DFT results

formula  symmetry  functional  energy separation between the two highest valence bands [eV]
RbLi3S2  C2/m  r2SCAN  0.09
Al2O3  #163  r2SCAN  0.00
TlPd2S3  #164  r2SCAN  0.36
K14In4O13  P21/c  r2SCAN  0.00
BaPtH4  #71  r2SCAN  0.13
Ba2NbN3  #64  r2SCAN  0.00
AgScO2  #194  r2SCAN  0.00
CaGa2Cl8  #12  r2SCAN+rVV10  0.00
Ba3Sb2O  Pbam  r2SCAN+rVV10  0.00
C13H23BN2  #4  r2SCAN+rVV10  0.00
β-Sm(BH4)3  -  r2SCAN  0.00
HfVO4F  #12  r2SCAN  0.19